* OSrTeZn (P2_12_12_1): r2SCAN electrons per atom (filled shells, Zn 3d) 9.9, band centre from the valence band top (filled shells, Zn 3d) -6.08 eV, electrons per atom (filled shells, O 2p) 5.4, band centre from the valence band top (filled shells, O 2p) -2.81 eV, electrons per atom (filled shells, Te 5s) 1.9, band centre from the valence band top (filled shells, Te 5s) -10.17 eV
* PdPt2Y (P4/mmm): r2SCAN (remark: metallic, and in good metals electrons carry most of the heat) electronic thermal conductivity by Wiedemann Franz at 300 K 56 W/(m K), bulk over shear modulus 2.54, longitudinal sound speed 4.26 km/s, transverse sound speed 2.17 km/s, mean sound speed 2.43 km/s, Debye temperature 280 K, minimum lattice thermal conductivity 0.72 W/(m K)